Calculated properties

When a S-on-N substitution ($\mathrm{S_{N}}$) (4-fold site) in monoclinic Ba$_{5}$TaN$_{4}$F$_{2}$ in Cm, No. 8 (1 of 12 replaced) is calculated with r2SCAN+rVV10+SOC, the density of states within about 0.4 eV of the Fermi energy is 0.228 states/eV per atom.
We ran HSE12s on O substituting for N (next to 3 Hf, 2 N and 3 Ti) in HfZrTiN3 in P-6m2 (1 in 24) and found that its density of states within about 0.4 eV of the Fermi energy is 0.238 states/eV per atom.
We ran rev-vdW-DF2 on a Mo-on-Ti substitution ($\mathrm{Mo_{Ti}}$) (site 2 of 2) in D024 TiPd$_{3}$ in P6$_{3}$/mmc, No. 194 (1 of 12 replaced) and found that its density of states within about 0.4 eV of the Fermi energy is 0.638 states/eV per atom.
We ran vdW-DF2 on a Ca-on-Y substitution ($\mathrm{Ca_{Y}}$) (next to 1 Sc, 8 Y and 4 Zn) in tetragonal Y$_{2}$ScZn in P4mm, No. 99 (1 of 16 replaced) and found that its density of states within about 0.4 eV of the Fermi energy is 1.327 states/eV per atom.
When hexagonal MgMn$_{2}$Zn$_{3}$Se$_{6}$ in P-62m, No. 189 is calculated with BLYP, the density of states within about 0.4 eV of the Fermi energy is 0.073 states/eV per atom, the spin polarization near E$_{F}$ is 75.87 % and the maximum local spin moment is 4.446 μ_B.
We ran r2SCAN+SOC on the neutral Ta self-interstitial ($\mathrm{Ta_{i}}$) in trigonal Ta$_{4}$Nb$_{2}$C$_{3}$ in P31m, No. 157 (27-atom supercell) and found that its density of states within about 0.4 eV of the Fermi energy is 0.318 states/eV per atom.
When triclinic Mg$_{19}$Sn$_{2}$In$_{3}$ in P1, No. 1 (near pair) is calculated with DFT-r2SCAN, the density of states within about 0.4 eV of the Fermi energy is 0.397 states/eV per atom.
When orthorhombic Ni$_{3}$Sn$_{2}$Sb in Cmcm, No. 63 is calculated with DFT (LDA), the density of states within about 0.4 eV of the Fermi energy is 0.497 states/eV per atom.